DFT results

Calculations on the gas-phase ligand exchange InCl3 + Al(C2H5)3 → In(C2H5)Cl2 + Al(C2H5)2Cl with PBE0-D3(BJ)//ωB97X-D3(BJ) (remark: not checked against measurements) yield a heat of reaction ΔH at 298 K of -80.0 kJ mol⁻¹.
With r2SCAN-D4//ωB97X-D3(BJ), we obtain for the gas-phase reaction SiCl3(CH2CH2CH3) + SiH(NH2)3 → SiHCl2(CH2CH2CH3) + SiCl(NH2)3 (second reactant: a molecular model of a hydride on nitride; surface modeled: silicon nitride) (remark: not checked against measurements) a heat of reaction ΔH at 298 K of -18.1 kJ mol⁻¹.
With CCSD(T)//ωB97X-D3(BJ), we obtain for the gas-phase formation of CuH and Al(CH3)2Cl from CuCl and AlH(CH3)2 via ligand exchange (remark: not checked against measurements) a heat of reaction ΔH at 298 K of -53.8 kJ mol⁻¹.
Calculations on the gas-phase reaction MoOF3 → MoOF2 + F with PBE0-D3(BJ) yield a ΔH_rxn at 298 K of 442.9 kJ mol⁻¹ and a reaction entropy change, ΔS_r, at 298 K and 1 bar of 124 J/(mol K).
Calculations on the gas-phase reaction Si3H8 → SiH3SiH2 + SiH3 with ωB97M(2)//PBE0-D3(BJ) (remark: not checked against measurements) yield a ΔH_rxn at 298 K of 315.4 kJ mol⁻¹.
Calculations on the gas-phase reaction Hf(MeCp)2Me(OMe) + NH3 → Hf(MeCp)Me(NH2)(OMe) + MeCpH with ωB97M(2)//PBE0-D3(BJ) (remark: not checked against measurements) yield a heat of reaction at 298 K (ΔH, negative if exothermic) of 83.0 kJ mol⁻¹.
With r2SCAN-D4//PBE0-D3(BJ), we obtain for the gas-phase reaction GeCl3(OEt) → GeHCl3 + MeCHO (remark: not checked against measurements) a heat of reaction at 298 K (ΔH, negative if exothermic) of 102.5 kJ mol⁻¹.
With PBE0-D3(BJ)//ωB97X-D3(BJ), we obtain for the gas-phase silylation Ir(C2H4)2Cp + SiH4 → Ir(C2H4)2(SiH3) + CpH (remark: not checked against measurements) a heat of reaction ΔH at 298 K of 113.8 kJ mol⁻¹.